DFT results

LiSbOSe [R3m] by DFT-r2SCAN => electron effective mass 0.41 m0
InAlO₃ [P6₃/mmc] by DFT (LDA) => electron effective mass 0.28 m0